the aqueous equilibrium [MoO2(C2HO4)2(H2O)] + C2H2O4 ⇌ [MoO2(C2HO4)2(C2H2O4)] + H2O, ligand, in any protonation state: oxalate by r2SCAN-D4/SMD//B3LYP-D4 with no outer waters (remark: not checked against measurements, and ωB97M-V/SMD's mean absolute error on binding constants is 9.3 log units) -> decimal logarithm of the equilibrium constant K at 25 °C -4.0
complexation reaction [MoO4]²⁻ + C7H6O3 = [MoO3(C7H4O3)(H2O)]²⁻ in water, ligand, in any protonation state: salicylate by ωB97M-V/SMD//B3LYP-D4 with no outer waters (remark: not checked against measurements, and ωB97M-V/SMD's mean absolute error on binding constants is 9.3 log units) -> decimal logarithm of the equilibrium constant K at 25 °C 0.0, standard-state reaction Gibbs free energy (25 °C) 0.0 kJ mol⁻¹